DFT results

monoclinic HfO2 (space group P21/c), Si on Hf's site, neutral, Si relaxed off the site, 1e20 defects/cm³, averaged over directions
functional: PBEsol (partly with r2SCAN force constants) + T-matrix and Boltzmann transport
remark: the same calculation in r2SCAN missed its lab check; the host's anharmonic force constants fit less well than usual; rough, as an atom is too loosely held to be harmonic
lattice thermal conductivity (LTC) at T = 200 K: 9.42 W m⁻¹ K⁻¹
lattice thermal conductivity (LTC) at T = 400 K: 6.16 W m⁻¹ K⁻¹
lattice thermal conductivity (LTC) at T = 600 K: 4.67 W m⁻¹ K⁻¹

amorphous In-Ga-Zn-O (In:Ga:Zn = 2:1:2), In atom (bonded to 5 O; to 6 O without the defect; 2.60 Å from the defect) at an O vacancy holding two H (charge 0; as two H on metals; the missing O was bonded to 2 In, 1 Ga and 1 Zn; nearest metals Zn at 1.9 Å, In at 2.2 Å, Ga at 2.3 Å, In at 2.6 Å and Zn at 3.1 Å)
functional: DFT (r2SCAN)
remark: such values missed their lab check, which had only other elements; a learned potential made the glass; includes a lasting rearrangement of the glass
¹¹⁵In NQCC (C_Q): 162 MHz
EFG asymmetry parameter η: 0.87

short-circuited Mo(111)/wurtzite AlN(0001)/Mo(111) capacitor, 8-cation-layer monodomain film, abrupt interfaces, body-centered cubic molybdenum strained to match
functional: PBEsol on r2SCAN+rVV10 geometries
remark: the same calculation in HSE06 missed its lab check; an electrode reconstructed
electron barrier height for polarization directed away from the interface: 2.34 eV
electron barrier height for polarization directed toward the interface: 2.32 eV
Schottky barrier for holes Φ_Bp (P away from the contact): 1.89 eV
p-type Schottky barrier with polarisation pointing towards the interface: 1.90 eV

rutile SnO2, complex formed by a Ga-on-Sn substitution and a Ta-on-Sn substitution, q = 0
functional: DFT (r2SCAN)
remark: such values missed their lab check, which had only other elements
initial-state Sn 3d core-level shift ΔE_B with respect to the perfect crystal for the atom at 4.7 Å from the defect centre: -0.13 eV
initial-state Sn 3d core-level shift ΔE_B with respect to the perfect crystal for the atom at 4.9 Å from the defect centre: 0.15 eV

F adsorbed on clean Ir(111), coverage 23.6 nm⁻², 0.76 nm² supercell
functional: r2SCAN+rVV10
remark: a rebuilt layer, which a real surface needn't reach; from a provisional projection
bond-averaged F-Ir ICOHP for added F atoms with Ir coordination number 1: -4.74 eV
average F–Ir ICOBI of added F atoms coordinated to 1 Ir: 0.60

4H-SiC (space group P63mc), Ta on Si's site, in its lowest form at each charge
functional: hybrid DFT (HSE06)
remark: not checked against measurements
relaxation volume at charge +1, Fermi level at the top of the valence band: 7.2 Å³
defect relaxation volume in charge state +1 at E_F = E_CBM: 7.6 Å³
formation energy shift per percent of tensile biaxial (001) strain, q = +1, at E_F = E_V: -267 meV/%
formation energy strain slope, uniaxial tension ∥ [100], q = +1, E_F − E_VBM = 0: -106 meV/%

amorphous SiO2 with 4.1 OH/nm², reaction [C5H9O2]* + HfCl4 → Cl* + [C5H9O2]HfCl3 at a full inhibitor layer of pivalic acid (bound by tBuCOOH + OH* → C5H9O2* + H2O; 2.8 per nm²), surface cell area 1.45 nm²
functional: optB88-vdW//r2SCAN+rVV10
remark: not checked against measurements; a higher saddle may lie on the way; one patch of a glass that a learned potential made; the slab has a lower form
apparent barrier (transition state vs. separated reactants): -0.08 eV
E_a from the adsorbed state: 1.09 eV

adsorbed Pd monomer on the clean (001) surface of beta-Mo2N, adsorbed without reacting with the surface
functional: r2SCAN+rVV10
remark: this method missed its lab check; the slab's magnetism may be an artefact
energy gain on adsorption of an isolated atom, E(slab) + E(free atom) − E(adatom/slab): 4.39 eV

BCC Mo(110)/BCC Mo(110) contact with a cubic (B1) TiN(001) interlayer 2 atomic layers thick, stacking sequence from the bottom, 7:5:7 surface-cell match, coherency strain at most 2.6%, relative azimuthal rotation of close-packed rows between neighbours 9° then 9°
functional: RPBE
remark: the same calculation in r2SCAN missed its lab check; an idealized interface
adhesion strength as work of adhesion, TiN to overlying Mo: 2.11 J/m2

C (space group Fd-3m), B on C's site next to Si on C's site, in its lowest form at each charge
functional: DFT (r2SCAN)
lowest eigenvalue of the elastic dipole tensor in charge state +1, with the Fermi level at the VBM (positive for lattice expansion): 18.0 eV
elastic dipole P_mid (intermediate eigenvalue, positive for outward expansion of the crystal), charge +1, E_F = VBM: 34.5 eV
largest principal elastic dipole component, q = +1, Fermi level referenced to and set at the VBM (positive sign for lattice dilation): 34.5 eV

anatase TiO2 supercell of 8 formula units with 1 Y and 1 P substituting for Ti, lowest-energy arrangement identified, unstressed, Cm, a ≤ b in the ideal anatase setting
functional: DFT-LDA
remark: the same calculation in r2SCAN+rVV10 missed its lab check; the anatase cell is partly reconstructed
frequency of the soft mode polarized along a: 55 cm^-1
frequency of the b-polarised soft phonon: 64 cm^-1
soft-mode frequency (E ∥ c): 186 cm^-1
soft-mode share of the a-axis lattice permittivity: 0.11
relative contribution of the soft mode to the lattice dielectric constant along b: 0.19
relative contribution of the soft mode to the lattice dielectric constant along c: 0.23

Si–N bond cleavage in Si(CH3)(OH)2-NHSiH3 (a cluster model of SiCN) by H3PO4 in aqueous solution, associative pathway, 3 additional explicit waters, etchant concentration 1 mol/L
functional: PBE0-D3(BJ)/SMD//B3LYP-D4
remark: this method missed its lab check; ωB97M-V's Si-N barriers are far below those from measured etch rates
free energy of activation ΔG_act (25 °C, max. rise from reactants or any prior minimum): 42.3 kJ/mol
log10 of the per-bond transition state theory rate in s⁻¹ at 25 °C in 1 M etchant: 5.4

stepped Si(001)-(2×1) (rebonded SB steps, otherwise clean), reaction Cl* + H* → HCl(g) (recombinative desorption) at two neighbouring rebonded atoms at a step's foot (Si-Cl and Si-H), 4.73 nm² supercell
functional: r2SCAN+rVV10
remark: a structure isn't fully relaxed; other bonds change too; the steps were kept buckled, though a level form with spins is lower in some methods
zero-point vibrational contribution to the energy of reaction to the separated products: -0.09 eV

bare InAs(110), reaction HfCl4 → HfCl3* + Cl* (dissociative adsorption), 1.57 nm² cell
functional: RPBE//r2SCAN+rVV10
remark: not checked against measurements
reactant adsorption energy (negative if bound): 0.13 eV
overall reaction energy, from the separated reactants to the product: 0.50 eV

Pca2₁ HfO2 with Gd on 12.5% and Ta on 12.5% of the cation sites, fully relaxed, one Hf24Gd4Ta4O64 special quasirandom structure (SQS), single-domain, x_1 along the long axis and x_3 along P, with P referenced to fluorite
functional: DFT-LDA
remark: not checked against measurements
d33: -3.5 pm/V
d31: -1.8 pm/V
d32: -1.6 pm/V
d15: -1.8 pm/V
d24: 9.0 pm/V
d33,f of a substrate-clamped film along the c axis: -4.71 pm/V

IL-type (ilmenite) LaYbO3, R-3 symmetry, under stress-free conditions
functional: r2SCAN+rVV10
remark: not checked against measurements; the ilmenite-type cell's phonons weren't tested
lattice constant along the shortest axis: 5.875 angstrom
median of the lattice constants a, b and c: 5.875 angstrom
length of the longest unit-cell vector: 15.349 angstrom
volume per f.u.: 76.47 Å³
maximum atomic offset with respect to the ideal structure: 0.13 angstrom